Formula  Method  Remark  Adsorption energy referenced to the isolated gas-phase atom (negative if bound) [eV]
S adatom on single-layer 1T-PtSe2  r²SCAN+rVV10  not checked against measurements  -2.076